1. a-InGaZnO4 (cooling rate 270 K/ps), O atom (bonded to 2 Ga and 1 Zn; to 2 Ga and 2 Zn without the defect; 2.37 Å from the defect) at an O vacancy (charge +2; the missing O was bonded to 2 Ga and 1 Zn; nearest metals Ga at 2.1 Å, Ga at 2.7 Å, Zn at 2.7 Å, Ga at 3.4 Å and Zn at 3.9 Å): r²SCAN (remark: such values missed their lab check; a learned potential made the glass; the sign means little, as η is near 1) ¹⁷O quadrupolar coupling constant C_Q -5.00 MHz, asymmetry parameter η of the electric field gradient tensor 1